{"compound": "MgZnGa4O8", "space_group": "F-43m", "system": "-2.4% biaxial strain in the (110) plane", "method": "GFN1-xTB (tight binding)", "volume [Å³/atom]": 11.0}